Calculated properties

Formula; Symmetry; Case; Method; Remark; Result
amorphous phase of In-Ga-Zn-O with 2:1:2 cation stoichiometry; -; "In atom (bonded to 5 O; 2.96 Å from the defect) at interstitial H (charge -1; as H on metal; nearest metals Zn at 1.7 Å, Zn at 1.8 Å, In at 3.0 Å, Ga at 3.0 Å and In at 3.2 Å)"; r²SCAN; "such values missed their lab check, which had only other elements; a learned potential made the glass; usually not the lowest form at this charge; the sign means little, as η is near 1"; "¹¹⁵In NMR quadrupolar coupling parameter C_Q 191 MHz; EFG asymmetry parameter η 0.93"
clean Ru(0001) surface; -; "band of the W-F stretch of F bonded to Ru and W (mixed with the skeletal bend at W bonded to five F and three Ru; the lower in wavenumber of 2 such; one mode per cell) at the reacting site after the step WF6 → WF5* + F*, A_cell = 1.0 nm²"; r2SCAN+rVV10; the product may have lower forms; "mean bond length ⟨r⟩ of the stretching bonds 2.023 Å; interatomic force constant along the bond axis, from the Cartesian Hessian 7.6 eV/Å²; weight of the assigned motion in the band 30 %"
ferroelectric orthorhombic hafnium(IV) oxide; -; vacancy-titanium pair (Va(O)–Ti(Hf)), charge -1, spin 1/2, on the O site with 4 Hf at a mean 2.18 Å, about C1 symmetry, nucleus: Hf with 7 O at 2.03 to 2.25 Å, 3.91 Å from the atom with the most spin; r2SCAN on HSE06 geometries; the electron may be partly the host's own; site spin magnetisation (Voronoi-cell integration) 0.004 electrons
amorphous In-Zn-O with In:Zn = 5:1; -; "O atom (bonded to 4 In; 2.84 Å from the defect) at an O vacancy (charge +2; the missing O was bonded to 4 In; nearest metals In at 1.8 Å, In at 2.4 Å, In at 2.9 Å, In at 3.0 Å and Zn at 3.2 Å)"; r²SCAN; "such values missed their lab check; a learned potential made the glass"; "¹⁷O quadrupole coupling C_Q (eQV_zz/h) -2.49 MHz; EFG asymmetry parameter η 0.66"
α-gallium sesquioxide; -; lanthanum on the gallium site, charge state 0, optimized geometry with off-center La, 1E20 defects/cc; HSE06 (partly with r2SCAN force constants) + T-matrix and Boltzmann transport; "the same calculation in r2SCAN missed its lab check; the change in the bonds probably reaches beyond the atoms calculated"; "lattice thermal conductivity perpendicular to the c axis at 300 K 11.9 W/m·K; κL ∥ c at 300 K 12.5 W/m·K"
amorphous Ga-Zn-O with Ga:Zn = 2:1; -; "O atom (bonded to 2 Ga and 1 Zn; 2.77 Å from the defect) at an O vacancy holding one H (charge +1; as H on metal; the missing O was bonded to 2 Ga and 1 Zn; nearest metals Zn at 1.7 Å, Ga at 1.8 Å, Ga at 3.1 Å, Ga at 3.3 Å and Ga at 3.3 Å)"; r²SCAN; "such values missed their lab check; a learned potential made the glass"; "¹⁷O quadrupole coupling C_Q (eQV_zz/h) 5.84 MHz; EFG asymmetry parameter η 0.20"
bare GaAs(110) surface; -; "C atom (in CH3O; bonded to 3 H and O) of the adsorbed product of the step MeOH → OMe* + H* (MeOH dissociates at a bond to H), adsorbed at a surface density of 0.74 × 10¹⁴ per cm²"; r2SCAN ΔSCF on r2SCAN+rVV10 geometries; "its lab check passed, but had no case like this; the product may have lower forms"; C 1s core-level binding energy (CLBE, from the surface's pre-adsorption vacuum level, aligned to one measured peak) 290.42 eV
NbC; Fm-3m; Mn migration by the vacancy mechanism, on Nb's site, paired with a vacancy of Nb; PBEsol on r2SCAN geometries; "the same calculation in r2SCAN missed its lab check; the ideal crystal is unstable in this method"; activation energy of diffusion at a fixed vacancy concentration 4.34 eV
reaction Ti(N(CH3)2)2Cl2* → Ti(CH3NCH2)(N(CH3)2)Cl2* + H* on Al-terminated Al3Ti(110) precovered with 17.1 Al per nm²; -; lateral cell area: 1.4 nm²; harmonic transition-state theory on optB88-vdW//rev-vdW-DF2; "the same calculation in rev-vdW-DF2 missed its lab check on clean surfaces' barriers; may be too fast, as any rise to the separated fragments isn't counted"; "log10 of the forward rate constant in s⁻¹ at 200 °C 0.8; log10 of the forward rate constant in s⁻¹ at 300 °C 2.9; log10 of the forward rate constant in s⁻¹ at 400 °C 4.3; log10 γ at 300 °C, γ = reaction probability per gas-surface collision -7.5"
the gas-phase protolysis Rh(EtCp)(cod) + HCOOH → Rh(HCOO)(cod) + EtCpH; -; EtCpH: 1-ethylcyclopentadiene, cod: 1,5-cyclooctadiene; ωB97X-D3(BJ); -; "reaction entropy ΔSr (298 K, 1 bar) 21.4 J/(mol K); ΔZPE_rxn -3.2 kJ mol⁻¹"
anatase TiO2 with 1 P for Ti and 1 N for O in 16 formula units; -; lowest arrangement found, stress-free, space group P1, the ideal anatase cell's axes a ≤ b, single domain at 0 K and fixed strain; r2SCAN+rVV10 with PBEsol's Born charges and ε∞; "this method missed its lab check; the cell is polar, so this may be a frozen ferroelectric's response"; "effective dielectric constant along the b axis over a ±1 MV/cm field range 51.0; induced polarization ΔPb at 1 MV/cm (E ∥ b, polarity with the weaker response) 4.37 μC cm⁻²; b-axis energy storage density (ESD) at 1 MV/cm in the stiffer sense 2.17 J/cm³; b-axis polarization induced by a 1 MV/cm field of the softer polarity 4.49 μC cm⁻²; stored energy density U under an electric field of 1 MV/cm in the more polarizable sense along b 2.24 J/cm³"
amorphous In-Zn-O with In:Zn = 1:5; -; "Zn atom (bonded to 4 O; 3.59 Å from the defect) at interstitial H (charge -1; as a hydroxyl; nearest metals Zn at 2.5 Å, Zn at 2.5 Å, Zn at 2.5 Å, Zn at 2.6 Å and Zn at 3.1 Å)"; LAK on r2SCAN geometries; "such values missed their lab check; a learned potential made the glass; it may ionize in a larger cell; metals trap two of the electrons, and in HSE06 such forms are almost never as stable as charge +1"; ⁶⁷Zn C_Q -17.0 MHz